DFT results

With DFT (PBEsol), we obtain for YS2 (space group C2/m) a calculated widest gap near the Fermi level of 1.694 eV and a calculated gap between filled and empty levels of 1.694 eV. Calculations on arsenic-site lead (site 2 of 5) in BeAs2 (space group C2/c) (1/16 substitution) with mBEEF yield a substitution energy of 1.65 eV. Calculations on a neutral iron vacancy (site 3 of 3) in Fe7Ga (space group I4/mmm) (32-atom supercell, Ga-rich conditions) with PET-OMat-S (machine-learned potential) yield a formation energy of 1.46 eV. Calculations on Ba2Cu4GeSb3 (space group P-4m2) with r2SCAN meta-GGA yield a density of states within about 0.4 eV of the Fermi level of 0.338 states/eV per atom. Calculations on Gd2Ge2O7 (110) (space group C2/m) (11.1 Å thick film) with DFT (PBEsol) yield a net magnetic moment of 1.27 μB/atom. Calculations on the (010) surface of Co2Ge3 (space group C2/c) (7.4 Å film) with DFT (PBEsol) yield a density of states within about 0.2 eV of the Fermi level of 0.444 states/eV per atom. Calculations on neutral interstitial hydrogen in AgSbO3 (space group C2/m) (30-atom supercell, referenced to the pure elements) with HSE06 hybrid DFT (remark: doubtful: it includes the strain energy of another functional's geometry) yield a formation energy of 0.51 eV. With HSE06 hybrid DFT, we obtain for YSc3Al2N6 (space group Cm) a calculated band gap of 1.52 eV. With HSE06 hybrid DFT, we obtain for HfAgZn (110) (space group I4mm) (10.8 Å thick film) a calculated band gap of 0.00 eV. Calculations on Y8PtP3Te4 (space group R-3m) with SCAN+rVV10 yield a density of states within about 0.4 eV of the Fermi level of 0.503 states/eV per atom. Calculations on a neutral Au-on-Ga antisite in Sr2Au3Ga (space group Pmm2) (24-atom cell) with DFT (PBEsol) yield a density of states within about 0.4 eV of the Fermi level of 0.493 states/eV per atom. With rMS-RPBEl, we obtain for tellurium-site iodine (site 2 of 2) in a sheet of Mo5S7SeTe2 (I doping level: 25%) (remark: doubtful) a work function of 4.13 eV. With r2SCAN+SOC, we obtain for silver-site zinc (site 3 of 4) in Pd3Ag7 (space group P-1) (1/21 substitution) (remark: doubtful: it includes the strain energy of another functional's geometry) a substitution energy of -0.59 eV. Calculations on neutral interstitial carbon in MnAgZn (space group P4/nmm) (cell size N_atoms = 24) with r2SCAN meta-GGA yield a density of states within about 0.4 eV of the Fermi level of 0.375 states/eV per atom, a spin polarisation near the Fermi level of -11.71 %, a net spin moment of the cell of 25.37 μB and a largest spin moment on one atom of 3.537 μB. With CAM-B3LYP, we obtain for a neutral As-on-P antisite in Ga2Al3PAs4 (space group R3m) (70-atom cell) a calculated widest gap near the Fermi level of 4.678 eV and a calculated gap between filled and empty levels of 4.678 eV. With HSE06 hybrid DFT, we obtain for PdWP2 (11-20) (space group P63/mmc) (8.5 Å thick film) a calculated band gap of 0.00 eV. With MACE-MPA-0 (machine-learned potential), we obtain for VZn3Pt5 (space group Imm2) a shear modulus (Hill average) of 55.43 GPa, a Young's modulus (Hill average) of 150.6 GPa, a highest zone-centre vibration of the computed cell of 202.8 cm⁻¹, a Poisson's ratio (Hill average) of 0.358, a longitudinal speed of sound in a polycrystal of 4.064 km/s and a transverse speed of sound in a polycrystal of 1.909 km/s. Calculations on wurtzite InP (space group P63mc) with DFT (PBEsol) yield an elastic constant C44 of 26.35 GPa, a Poisson's ratio (Hill average) of 0.294, a longitudinal speed of sound in a polycrystal of 4.780 km/s, a transverse speed of sound in a polycrystal of 2.583 km/s and an elastic Debye temperature of 292.1 K. Measurements on InP (F-43m) find a longitudinal speed of sound of 5.16 km/s and a Debye temperature of 321 K. Measurements on InP (zincblende, F-43m) find a Poisson's ratio of 0.369 (single crystal, 300 K, stress and transverse strain within {111} plane, from measured elastic constants, ultrasonic wave velocities) and a transverse speed of sound of 3.1 km/s (300 K). With DFT (PBEsol), we obtain for sulfur-site phosphorus (next to 4 Cd) in ordered Cd0.5Zn0.5S (space group Pmm2) (1/12 substitution) (remark: doubtful) a net spin moment of the cell of 0.143 μB and a largest spin moment on one atom of 0.027 μB. Calculations on Ti4CuGaN2 (11-20) (space group P-6m2) (7.4 Å thick film) with PET-OMat-S (machine-learned potential) yield a surface energy of 2.03 J/m2. With SOGGA, we obtain for NiMo3Al2B4 (space group Cm) a density of states within about 0.4 eV of the Fermi level of 0.512 states/eV per atom and an energy of mixing from Ni2AlB2 and Mo2AlB2 in the Cmmm structure of 76.39 meV/atom. Calculations on the (10-10) surface of VMoP2 (space group P-3m1) (5.4 Å film) with AM05 (remark: doubtful: it includes the strain energy of another functional's geometry) yield a surface energy of 1.96 J/m2. Calculations on a neutral chlorine vacancy in Cs2PbCl6 (space group P-3) (cell size N_atoms = 27) with DFT (PBEsol) (remark: doubtful) yield a net spin moment of the cell of 0.498 μB and a largest spin moment on one atom of 0.102 μB. Calculations on manganese-site iron in A-site-ordered perovskite CaCu3Mn4O12 (Fe doping level: 25%) with mBEEF yield a calculated gap between filled and empty levels of 0.000 eV. With rVV10, we obtain for a sheet of Zr4S5SeTe2 (space group Pm) (1 layer) a cleavage energy of 0.33 J/m2. Calculations on VNiGa (11-20) (space group P63/mmc) (4.1 Å thick film) with DFT (PBEsol) yield a density of states within about 0.2 eV of the Fermi level of 1.192 states/eV per atom. Calculations on tellurium-site antimony (4-fold site) in TaTe2Br2 (space group C2/m) (1/16 substitution) with SevenNet-0 (machine-learned potential) (remark: doubtful: it includes the strain energy of another functional's geometry) yield a substitution energy of 0.34 eV. Calculations on oxygen-site fluorine (site 2 of 2) in Ca3RuO6 (space group R-3) (1/24 substitution) with r2SCAN meta-GGA yield a lattice constant a of 9.336 Å, a lattice constant c of 10.90 Å, a mean distance from the doped site to its nearest neighbour of 2.188 Å and a change in volume per atom of 0.474 %. With MACE-MPA-0 (machine-learned potential), we obtain for In3Ga2PSb4 (11-20) (space group R3m) (8.8 Å thick film) a surface energy of 0.32 J/m2. Calculations on the (0001) surface of TaNi3 (space group P63/mmc) (8.5 Å film) with PBEsol+DMFT yield a calculated band gap of 0.00 eV. With r2SCAN+rVV10, we obtain for yttrium-site hafnium in perovskite YGaO3 (space group Pnma) (1/8 substitution) a substitution energy of 3.22 eV. With DFT-LDA, we obtain for TiIn3 (100) (space group I4/mmm) (8.3 Å thick film) (remark: doubtful: it includes the strain energy of another functional's geometry) a surface energy of 1.29 J/m2.